DFT results

rev-vdW-DF2//r²SCAN+rVV10 run on otherwise H-covered Si(001)-2×1, reaction SiH3* + H* → SiH2* + H2(g) (elimination from an adsorbed fragment; the group's H leaves with the other site's H) at the two atoms of one dimer (Si-SiH3 and Si-H), 2.36 nm² cell (remark: not checked against measurements) finished: forward activation energy = 2.60 eV, overall barrier height, largest energy difference between any state and a later, higher one, counting desorption = 2.64 eV
HSE06-D3(BJ)//r²SCAN+rVV10 run on a-SiO2 surface, OH coverage 4.1 nm⁻², reaction O-SiHMe2* + H2O → O-SiMe2(OH)* + H2 (co-reactant's ligand exchange; following O-H* + SiH2Me2 → O-SiHMe2* + H2; the grafted Si is bonded to one O of the surface), A = 1.45 nm² per surface cell (remark: r2SCAN+rVV10 missed its lab check on barriers; one patch of a glass that a learned potential made) finished: surface reaction barrier from the adsorbed reactant, E_act = 1.37 eV, ETS relative to separated reactants = 0.89 eV, reverse activation barrier measured from the adsorbed final state = 2.12 eV
rev-vdW-DF2//r²SCAN+rVV10 run on OH- and NH-terminated β-Si3N4(0001) (6.0 OH/nm², 6.0 NH/nm²), reaction O-H* + Ru(EtCp)(NC4H4) → O-Ru(EtCp)* + pyrrole (Ru(EtCp)(NC4H4) = (ethylcyclopentadienyl)(pyrrolyl)ruthenium), A = 1.50 nm² per cell (remark: r2SCAN+rVV10 missed its lab check on barriers; the slab has a lower form) finished: ETS − EIS, with the adsorbed state as initial state (IS) = 1.09 eV, ETS relative to the separated reactants = 0.11 eV
r²SCAN+rVV10 run on amorphous HfO2 with 6.7 F per nm², ligand transfer F* + Ga(NMe2)3 → NMe2* + GaF(NMe2)2, which hands NMe2 to a top Hf atom (originally bonded to 5 F and 1 O), 1.19 nm² cell (remark: this method missed its lab check on barriers; a higher saddle may lie on the way; a lower path may exist; one patch of a glass that a learned potential made; the surface is metastable, as it has a lower form) finished: forward activation barrier starting from the adsorbed reactant = 1.87 eV, transition state energy with respect to the separated reactants = -0.64 eV, reverse reaction barrier with the products still adsorbed = 0.46 eV